Simulation summary

trigonal HgCd2S2Te (P3m1, No. 156) / PET-OMAD-S (machine-learned potential) / lowest optical phonon at the zone centre (negative if imaginary): 22.00 cm⁻¹